{"compound": "CaAg₄", "space_group": "I4/m", "method": "r²SCAN", "interband ε2 (0.5 eV)": 33, "interband ε2 (0.75 eV)": 24, "interband ε2 (1 eV)": 28, "interband ε2 (1.25 eV)": 24, "interband ε2 (1.5 eV)": 23, "interband ε2 (2 eV)": 10}
{"compound": "SrMnC", "space_group": "P4/nmm", "method": "r2SCAN+rVV10", "interband ε2 (3 eV)": 5.4, "interband ε2 (5 eV)": 5.1}
{"compound": "HfFeCoB₂", "space_group": "I4̄m2", "method": "r²SCAN", "interband ε2 (0.5 eV)": 42, "interband ε2 (0.75 eV)": 49, "interband ε2 (1 eV)": 41, "interband ε2 (1.25 eV)": 31, "interband ε2 (1.5 eV)": 25, "interband ε2 (2 eV)": 20}
{"compound": "Y₂RhSn₂", "space_group": "C2/m", "method": "r²SCAN", "interband ε2 (0.5 eV)": 36, "interband ε2 (0.75 eV)": 30, "interband ε2 (1 eV)": 27, "interband ε2 (1.25 eV)": 21, "interband ε2 (1.5 eV)": 17, "interband ε2 (2 eV)": 16}